crystal	symmetry	method	result
CaCu<sub>4</sub>Al<sub>6</sub>	P-6m2, #187	r²SCAN	ΔE<sub>f</sub> -0.29 eV atom⁻¹
NaReO4	I41/a	r²SCAN	net magnetic moment μ 0.00 μB per atom
Ce<sub>3</sub>FeC<sub>3</sub>	Cmcm, #63	r²SCAN	ΔE<sub>f</sub> -0.24 eV atom⁻¹
Co<sub>7</sub>Si<sub>16</sub>Sb	Fm-3m, #225	r²SCAN	ρ 5.07 g/cm^3; decomposition energy (negative if stable) 125 meV/atom; cohesive energy 4.82 eV atom⁻¹; D(E<sub>F</sub>) 0.16 per eV per atom